reaction Co(CO)3(NO)* → Co(CO)3* + NO* on Si-terminated CoSi2(111) whose surface already holds 5.4 CH3 per nm², 1.12 nm² cell by r²SCAN+rVV10//rev-vdW-DF2 (remark: the same calculation in rev-vdW-DF2 missed its lab check on clean surfaces' barriers; the surface itself rearranges; the clean surface's value is doubtful; it binds differently on the clean surface) -> change in transition-state energy from the clean surface, with both energies relative to the gas -0.77 eV
CH3OH* + F* → CH3O* + HF* on Ru(0001) predosed to 11.8 F per nm², 1.02 nm² cell by RPBE//rev-vdW-DF2 (remark: only an estimate, as no saddle converged; it binds differently on the clean surface) -> change in transition-state energy from the clean surface, with both energies relative to the gas 1.58 eV
reaction IrCp(CO)2* + O* → Ir(cyclo[CCHCHCHCH])(CO)2* + OH* on Ir(111) precovered with 7.4 O per nm², 1.61 nm² cell by RPBE//rev-vdW-DF2 (remark: it binds differently on the clean surface; the clean surface's cell may differ in width) -> change in transition-state energy from the clean surface, with both energies relative to the gas 2.62 eV
reaction Al(CH3)2Cl* → Al(CH3)2* + Cl* on Al-terminated RuAl(100) precovered with 2.5 Me-amd per nm², 1.61 nm² cell, Me-amd: N,N'-dimethylacetamidinate by optB88-vdW//rev-vdW-DF2 (remark: the same calculation in rev-vdW-DF2 missed its lab check on clean surfaces' barriers; the saddle has no imaginary mode on a rigid slab; the layer rearranges into a higher form than its reference, and a lower one may exist; the clean surface's cell may differ in width) -> change in transition-state energy from the clean surface, with both energies relative to the gas 0.10 eV
the reaction AlCl3* → AlCl2* + Cl* on Al/Ir-terminated IrAl(110) precovered with 2.9 PF3 per nm², 1.02 nm² cell by r²SCAN+rVV10//rev-vdW-DF2 (remark: the same calculation in rev-vdW-DF2 missed its lab check on clean surfaces' barriers; the clean surface's value is doubtful) -> change in transition-state energy from the clean surface, with both energies relative to the gas 0.10 eV
reaction MoCp(CO)2(NO)* → MoCp(CO)(NO)* + CO* on Mo(321) precovered with 10.8 NH per nm², 1.67 nm² cell by optB88-vdW//rev-vdW-DF2 (remark: the same calculation in rev-vdW-DF2 missed its lab check on clean surfaces' barriers; the saddle has no imaginary mode on a rigid slab; an earlier saddle may be higher; it binds differently on the clean surface) -> change in transition-state energy from the clean surface, with both energies relative to the gas 4.01 eV
the reaction NiCl2* + Si* → NiCl* + SiCl* on Ni/Si-terminated NiSi(111) precovered with 2.6 Si per nm², 1.16 nm² cell by r²SCAN+rVV10//rev-vdW-DF2 (remark: the same calculation in rev-vdW-DF2 missed its lab check on clean surfaces' barriers) -> change in transition-state energy from the clean surface, with both energies relative to the gas 1.54 eV
*RhCl(PF3)2 → *Rh(PF3)2 + *Cl on Rh(211) predosed with chlorine to 5.6 atoms nm⁻², 1.78 nm² cell by optB88-vdW//rev-vdW-DF2 (remark: the same calculation in rev-vdW-DF2 missed its lab check on clean surfaces' barriers; the saddle has no imaginary mode on a rigid slab; the clean surface's value is doubtful) -> change in transition-state energy from the clean surface, with both energies relative to the gas 1.42 eV